Compound; Symmetry; Case; Functional; Remark; Result
CO2; Pa-3; at 1.5 GPa; DFT-LDA; doubtful; hole mass (harmonic mean over directions) 4.243 m_e
MgAlInSiO6; R3; -; AM05; -; hole mass (harmonic mean over directions) 2.051 m_e
ordered SnS1.5Se0.5; No. 156; (0001)-plane biaxial strain: +3%; rev-vdW-DF2; -; "hole mass (harmonic mean over directions) 0.529 m_e; energy relative to the unstrained cell 16.66 meV/atom; mean in-plane stress, positive in tension 3.552 GPa"
ordered K0.5Na0.5SrCl3; No. 146; -; DFT-LDA; doubtful; hole mass (harmonic mean over directions) 1.797 m_e
Pb2Zn3STe4; No. 160; at the lattice parameters of Cd2Zn3STe4; DFT (PBEsol); -; hole mass (harmonic mean over directions) 0.357 m_e
Pb2Ti4O9F2; No. 12; (010)-plane biaxial strain: -2%; DFT (PBEsol); -; "hole mass (harmonic mean over directions) 1.595 m_e; energy relative to the unstrained cell 6.794 meV/atom; mean in-plane stress, positive in tension -3.859 GPa"
Ba3HfTiMnO9; No. 156; -; DFT (PBEsol); -; "hole mass (harmonic mean over directions) 2.409 m_e; largest spin moment on one atom 2.633 μB"
monoclinic AgCNS; -; -1.5% [100] uniaxial strain; DFT (PBEsol); doubtful: it relaxed to a cell whose proportions differ from the given one's by over 8%; "hole mass (harmonic mean over directions) 1.047 m_e; energy relative to the unstrained cell 0.127 meV/atom; uniaxial stress, positive in tension -0.088 GPa"